Calculated properties

Task: estimate the r2SCAN meta-GGA result for a neutral N interstitial (N_i) in RuGa2Al6 in P31m, #157 (27-atom supercell, elemental reference states).
Answer: E_f -0.59 eV

Q: What does AM05 give for InAl4P5(100) surface in I-4, #82 (4.4 Å thick film)?
A: The E_vac − E_CBM is 4.56 eV.

Q: What does DFT (PBEsol) give for SmTlSe2 in R-3m?
A: The near-Fermi-level density of states (DOS, window half-width ≈ 0.4 eV) is 1.964 states/eV per atom, the spin polarisation near the Fermi level is 91.05 % and the largest single-site spin moment (m_max) is 5.234 μB.

Q: What does r2SCAN+SOC give for AlB2-type ZrB2(10-11) surface (8.6 Å thick film)?
A: The electron work function is 4.17 eV.
Experiment gives ZrB2 (P6/mmm) a work function of 3.7 eV (probably effective work function, thermionic emission).

Q: What does MS1 give for the (100) surface of HgZn2Te3 in I-4m2 (6.6 Å film) (remark: doubtful: it includes the strain energy of another functional's geometry)?
A: The E_surf is 0.24 J/m².

Q: What does HSE06 hybrid DFT give for Nb5AsTe2 in Pm, #6 (dopants far apart)?
A: The near-Fermi-level density of states (DOS, window half-width ≈ 0.4 eV) is 0.457 states/eV per atom.

Q: What does DFT (PBEsol) give for Ba4Pb2HfO8 in I4/mmm, #139?
A: The formation enthalpy is -2.45 eV/atom.

Task: estimate the HLE16 result for In3Al2As4Sb in Imm2, #44.
Answer: calculated Eg^dir 0.424 eV